DFT results

With HSE06 hybrid DFT, we obtain for a rock salt AmP(110) slab (d_slab = 8.0 Å) (remark: doubtful: it includes the strain energy of another functional's geometry) a surface energy per unit area of 0.9 J/m^2.
With DFT (PBEsol), we obtain for a neutral missing Pt atom (VPt) (next to 5 Al and 3 Ni) in Pt2NiAl3 [R3m] (24-site supercell) a N(E) within ~0.4 eV of E_F of 0.542 states/eV per atom.
Calculations on a CaBi2O4(110) slab [C2/m] (d_slab = 13.3 Å) with DFT-LDA yield a CBM depth below vacuum of 3.9 eV.
Calculations on Sc2NbB6 [P6/mmm] with OFR2 yield a N(E) within ~0.4 eV of E_F of 0.179 states/eV per atom.
Calculations on OsHCl6 [C2/m] with HSE06+D3 yield a nearest-neighbor distance averaged over Cl atoms of 2.029 Å.
With r2SCAN+rVV10, we obtain for a neutral Y antisite on the Al site (YAl) in Y3PdNiCuAl3 [P3] (27-atom supercell, referenced to the pure elements) a defect formation enthalpy ΔH_f of 1.5 eV.
With r2SCAN+rVV10, we obtain for Ni3AuIn8 [Ibam] a computed band-gap energy of 0.0 eV.
Calculations on a (100) film of PdAu2Sn6 (about 10 Å thick (on the ordered crystal's own axes), with Ge for the outermost Sn) with HSE06 hybrid DFT yield a computed band-gap energy of 0.0 eV.
With r2SCAN meta-GGA, we obtain for La2Ir3AgSb4 [P-4m2] a lattice constant a of 4.635 Å and a c lattice constant of 10.50 Å.
With PET-OMat-S (machine-learned potential), we obtain for SrCaGeS4 [Fdd2] an E_f of -1.4 eV atom⁻¹.
With HSE12s, we obtain for a neutral missing Ag atom (VAg) (site 3 of 3) in Ba2Ag4SbAs3 [P-4m2] (30-site supercell) a N(E) within ~0.4 eV of E_F of 0.338 states/eV per atom.
With SevenNet-0 (machine-learned potential), we obtain for Hf2RuGe2 [P4/mbm] an E_f of -0.7 eV atom⁻¹.